First-principles data

## HfI₄ on the Ru(0001) surface covered by one monolayer of H occupying fcc threefold hollows, coverage 0.99 per nm², intact
r²SCAN+rVV10 results
Bader charge on the adsorbate (net, positive for electron loss): 0.03 e
change in surface work function due to the adsorbate: -0.12 eV

## GeCl₄ on low-cristobalite SiO₂(101) with OSiMe3 and OH densities of 2.4 and 2.4 per nm², respectively, coverage 0.61 per nm², intact
r²SCAN+rVV10 results
remark: distant slab atoms move, so it may depend on the cell's size; one of several forms of this termination
Bader charge on the adsorbate (net, positive for electron loss): 0.01 e
change in vacuum level on adsorption: 0.06 eV

## MoO₂F₂(ads) on B-precovered Mo(110) with an B areal density of 23.2 × 10^14 cm⁻², 1.12 nm² cell
rev-vdW-DF2 results
Bader charge on the adsorbate (net): -0.07 e
ΔΦ (after minus before adsorption): 0.18 eV
highest unscaled harmonic adsorbate frequency ω_max: 1003 1/cm

## N2H4 adsorbed on Rh(111) precovered with 3.0 CH2CHCH2 per nm², 1.01 nm² cell
rev-vdW-DF2 results
Bader charge on the adsorbate (net): 0.17 e
ΔΦ (after minus before adsorption): -0.06 eV
highest unscaled harmonic adsorbate frequency ω_max: 3387 1/cm

## WCl₆ adsorbed on Ir(111)-(2×2)-O with 0.25 ML O in fcc hollows, coverage 0.98 per nm², intact
r²SCAN+rVV10 results
remark: partly dissociated, with a bond stretched by over 18%; at best metastable, as a reacted form is lower in r2SCAN+rVV10
Bader charge on the adsorbate (net, positive for electron loss): -0.46 e
change in surface work function due to the adsorbate: 0.02 eV
magnitude of the net Hirshfeld spin moment on the adsorbate: 1.14 μ_B

## SiMe4 adsorbed on fluorinated monoclinic HfO2(001), with 7.6 bridging F per nm², coverage 0.95 per nm², intact
r²SCAN+rVV10 results
remark: one of several forms of this termination; the surface is metastable, as it has a lower form
Bader charge on the adsorbate (net, positive for electron loss): 0.07 e
change in vacuum level on adsorption: -0.53 eV

## CNH₂ on Co/Si-terminated CoSi(100)
rev-vdW-DF2 results
Bader charge on the adsorbate (net): -0.64 e
work function change upon adsorption at one adsorbate per 1.17 nm²: -0.78 eV
highest unscaled harmonic adsorbate frequency ω_max: 3474 1/cm

## HfF₄ on Si(100)-(2×1) with each dimer atom capped by a single Cl, coverage 0.85 per nm², intact
r²SCAN+rVV10 results
remark: at best metastable, as a reacted form is lower in r2SCAN+rVV10
Bader charge on the adsorbate (net, positive for electron loss): -0.09 e
change in vacuum level on adsorption: 0.50 eV